rev-vdW-DF2 gives orthorhombic K2Li2ZrTe4 (C222, No. 21) an E_form of -1.02 eV per atom.